Computed values

Calculations on MgZnF4 [Cmmm] with DFT-LDA yield a first-shell Mg bond distance (max.) of 1.975 Å.

Calculations on beta-NaFeO2-type MgSiN₂ (under biaxial strain of +1.6% in the (001) plane) with GGA-PBE yield a first-shell Mg bond distance (max.) of 2.159 Å and an εzz (z normal to the (001) plane) of -0.907 %.

Calculations on Mg₃CdZn₂O₆ [Cm, monoclinic] (under biaxial strain of +2.4% in the (001) plane) with GGA-PBEsol yield a first-shell Mg bond distance (max.) of 2.031 Å and an εzz (z normal to the (001) plane) of -3.218 %.

Calculations on Mg4ZrSnO8 [P2/m] (+1.5% biaxial strain in the (001) plane) with r²SCAN yield a first-shell Mg bond distance (max.) of 2.322 Å and an εzz (z normal to the (001) plane) of -0.986 %.

With GGA-PBEsol, we obtain for MgPb₂S₂Se [Imm2, orthorhombic] a first-shell Mg bond distance (max.) of 2.939 Å.

With GGA-PBEsol, we obtain for inverse spinel MgGa₂O₄ [Imma, orthorhombic] a first-shell Mg bond distance (max.) of 2.062 Å.

With GGA-PBE, we obtain for MgMnZnN₃ [Cc, monoclinic] (under biaxial strain of -1.2% in the (100) plane) a first-shell Mg bond distance (max.) of 2.108 Å and an εzz (z normal to the (100) plane) of 1.047 %.

Calculations on MgMo₄Al [C2/m, monoclinic] (under biaxial strain of -1.2% in the (001) plane) with r²SCAN yield a first-shell Mg bond distance (max.) of 3.292 Å and an εzz (z normal to the (001) plane) of 1.140 %.

With GGA-PBEsol, we obtain for Li4BaMgSi2 [Pmm2] (-2.4% biaxial strain in the (100) plane) a first-shell Mg bond distance (max.) of 3.331 Å and an εzz (z normal to the (100) plane) of 1.088 %.

Calculations on MgCd₂Zn₂Te₅ [Imm2, orthorhombic] (under biaxial strain of +2% in the (001) plane) with GGA-PBEsol yield a first-shell Mg bond distance (max.) of 2.788 Å and an εzz (z normal to the (001) plane) of -2.562 %.

With GGA-PBE, we obtain for Mg5ZnO6 [P2/m] (-3.6% uniaxial strain along [001]) a first-shell Mg bond distance (max.) of 2.124 Å and an average Poisson strain of 0.708 %.

With GGA-PBEsol, we obtain for CaMgMn₂Bi₄ [Pmm2, orthorhombic] a first-shell Mg bond distance (max.) of 3.406 Å.

Calculations on MgZnSiO₄ [Imma, orthorhombic] (uniaxially strained by -2.4% along [010]) with r²SCAN yield a first-shell Mg bond distance (max.) of 2.077 Å and an average Poisson strain of 0.694 %.

With GGA-PBEsol, we obtain for kotoite (Mg₃B₂O₆) (under biaxial strain of -0.75% in the (010) plane) a first-shell Mg bond distance (max.) of 2.136 Å and an εzz (z normal to the (010) plane) of 0.444 %.

With r²SCAN, we obtain for Mg₂SnSiN₄ [C2, monoclinic] (under biaxial strain of +3.6% in the (001) plane) a first-shell Mg bond distance (max.) of 2.178 Å and an εzz (z normal to the (001) plane) of -2.982 %.

With GGA-PBE, we obtain for γ-MgH₂ (under biaxial strain of -2% in the (001) plane) a first-shell Mg bond distance (max.) of 1.971 Å and an εzz (z normal to the (001) plane) of 1.069 %.